[PBEsol + Landauer transport] Zn at the Σ3 (111)[1-10] symmetric tilt grain boundary in bcc Mo, substituting for Mo, 2.91 solute atoms per nm² (remark: the same calculation in r2SCAN missed its lab check on pure metals' clean boundaries; may not be converged): solute-induced increase in specific grain boundary resistance = 0.054 fΩ m², ASR (area-specific resistance) = 0.827 fΩ m², mean reflection coefficient for electrons = 50.9 %, area-normalized Landauer conductance = 0.6153 ×10¹⁵ S/m²